First-principles data

HSE06 on r2SCAN geometries run on am-InGaZnO4, Ga atom (bonded to 4 O; 3.93 Å from the defect) at an O vacancy (charge 0; the missing O was bonded to 1 In, 1 Ga and 2 Zn; nearest metals Ga at 1.5 Å, Zn at 1.7 Å, In at 2.3 Å, Zn at 2.6 Å and Zn at 3.3 Å) (remark: such values missed their lab check; a learned potential made the glass; the sign means little, as η is near 1) finished: quadrupole coupling C_Q of ⁷¹Ga = -12.6 MHz